compound	space group	system	method	ionisation energy [eV]
ZnTa2O6	P42/mnm	(100) surface, 4.7 Å film	DFT (PBEsol)	7.60
monoclinic In2Al3P2As3(100) slab	C2	18.2 Å thin film	vdW-DF	4.58